Calculated properties

Q: What does r2SCAN+SOC give for Cr₂Mn in Cmcm?
A: The orbital moments (spins along b, Mn) is 0.007 μB and the orbital moments (spins along c, Mn) is 0.006 μB.

Task: estimate the r2SCAN+SOC result for full-Heusler Fe₂CrGa.
Answer: orbital moments (spins along c, Fe) 0.055 μB, orbital moments (spins along c, Cr) -0.014 μB, orbital moments (spins along a, Fe) 0.050 μB and orbital moments (spins along a, Cr) -0.010 μB

Q: What does r2SCAN+SOC give for C6H8GdNO9S in P-1?
A: The orbital moments (spins along [1 0.16 0.01], Gd) is 0.014 μB and the orbital moments (spins along [0.15 1 0.65], Gd) is 0.014 μB.

Task: estimate the r2SCAN+SOC result for Fr₂TlFeO₄ in I4̄.
Answer: orbital moments (spins along c, Fe) 0.010 μB and orbital moments (spins along a, Fe) 0.013 μB

Task: estimate the r2SCAN+SOC result for Sc₃Zr₃MnBi₂ in P6̄2m.
Answer: orbital moments (spins along [120], Sc) -0.006 μB, orbital moments (spins along [120], Zr) -0.008 μB, orbital moments (spins along [120], Mn) -0.003 μB, orbital moments (spins along a, Sc) -0.006 μB, orbital moments (spins along a, Zr) -0.004 μB and orbital moments (spins along a, Mn) -0.002 μB

Q: What does r2SCAN+SOC give for CoPd₅P in P4/mmm?
A: The orbital moments (spins along c, P) is 0.000 μB and the orbital moments (spins along a, P) is 0.002 μB.

Q: What does r2SCAN+SOC give for Zr₃Fe₂Zn₃ in P6̄2m?
A: The orbital moments (spins along c, Zr) is -0.014 μB, the orbital moments (spins along c, Fe) is 0.038 μB and the orbital moments (spins along a, Zr) is -0.011 μB.

Task: estimate the r2SCAN+SOC result for Ni2RhPt3 in Cmmm.
Answer: orbital moments (spins along c, Rh) 0.075 μB and orbital moments (spins along a, Rh) 0.041 μB

Q: What does r2SCAN+SOC give for Ba₆Co₂ON₆ in R3̄?
A: The orbital moments (spins along [1 0.14 −0.76], Ba) is -0.002 μB, the orbital moments (spins along [1 0.14 −0.76], Co) is -0.003 μB, the orbital moments (spins along [1 0.14 −0.76], N) is 0.009 μB, the orbital moments (spins along [0.73 1 0.09], Ba) is 0.000 μB, the orbital moments (spins along [0.73 1 0.09], Co) is 0.039 μB and the orbital moments (spins along [0.73 1 0.09], N) is 0.000 μB.

Task: estimate the r2SCAN+SOC result for ZrNiRhPd in Pmmm.
Answer: orbital moments (spins along a, Rh) 0.016 μB

Task: estimate the r2SCAN+SOC result for ScMnPt₂ in I4/mmm.
Answer: orbital moments (spins along c, Mn) 0.020 μB, orbital moments (spins along c, Pt) 0.042 μB, orbital moments (spins along a, Mn) 0.013 μB and orbital moments (spins along a, Pt) 0.033 μB

Q: What does r2SCAN+SOC give for TaMn₃Rh₄ in P4/mmm?
A: The orbital moments (spins along c, Rh) is 0.028 μB and the orbital moments (spins along a, Rh) is 0.030 μB.

Task: estimate the r2SCAN+SOC result for NiPtCu2 in C2/m.
Answer: orbital moments (spins along [0.01 −0.46 1], Ni) 0.020 μB and orbital moments (spins along [−0.01 1 0.16], Ni) 0.012 μB

Task: estimate the r2SCAN+SOC result for Co4Ni in I4/m.
Answer: orbital moments (spins along a, Ni) 0.040 μB

Q: What does r2SCAN+SOC give for ZrCo₄Zn₈ in I4/mmm?
A: The orbital moments (spins along c, Zr) is 0.004 μB and the orbital moments (spins along a, Zr) is -0.009 μB.

Task: estimate the r2SCAN+SOC result for Hf3Mn3Ge2Si in P-62m.
Answer: orbital moments (spins along a, Ge) -0.001 μB and orbital moments (spins along a, Si) -0.011 μB